DFT results

formula	system	method	remark	indium-115 isotropic HFC constant [MHz]	axial component of the ¹¹⁵In hyperfine tensor, (A∥ − a_iso)/2 [MHz]
c-In2O3	pair made of nitrogen replacing oxygen and titanium replacing indium, charge +1, spin 1/2, on the In site with 6 O at a mean 2.19 Å, about C1 symmetry, nucleus: In with 6 O at 2.11 to 2.27 Å, 4.18 Å from the atom with the most spin	PBEsol on HSE06 geometries	this charge is never the stable one; the isotropic part lacks core polarization	-14.2	1.30